compound	symmetry	functional	electron-phonon resistivity at 300 K [uOhm cm]
ZrNbV2N4	Pmm2	r2SCAN	52.1